{"formula": "CsCuO", "sg": "No. 62", "case": "temperature: 300", "xc": "derived from AMSET without the carriers' screening of phonons (r²SCAN's bands fitted to HSE06's, with spin-orbit coupling), and from the phonons' Boltzmann equation (r²SCAN+U)", "maximum p-type thermoelectric figure of merit at 600 K (κL scaled from 300 K)": 0.32}
{"formula": "Ag2AuTaTe4", "sg": "No. 111", "case": "temperature: 300", "xc": "derived from AMSET without the carriers' screening of phonons (r²SCAN's bands fitted to HSE06's, with spin-orbit coupling), and from the phonons' Boltzmann equation (r²SCAN+rVV10)", "maximum p-type thermoelectric figure of merit at 600 K (κL scaled from 300 K)": 0.73}
{"formula": "AsCuLiP3", "sg": "No. 4", "case": "temperature: 300", "xc": "derived from AMSET without the carriers' screening of phonons (r²SCAN's bands fitted to HSE06's, with spin-orbit coupling), and from the phonons' Boltzmann equation (r²SCAN+rVV10)", "maximum p-type thermoelectric figure of merit at 600 K (κL scaled from 300 K)": 1.16}
{"formula": "MgNb4O10", "sg": "No. 1", "xc": "derived from AMSET without the carriers' screening of phonons (r²SCAN's bands fitted to HSE06's, with spin-orbit coupling), and from the phonons' Boltzmann equation (r²SCAN)", "maximum p-type thermoelectric figure of merit at 600 K (κL scaled from 300 K)": 0.060}